Calculations on a sheet of Bi₂OS₂ (C2/m) (1 layer) with LDA yield an ionization energy of 5.55 eV.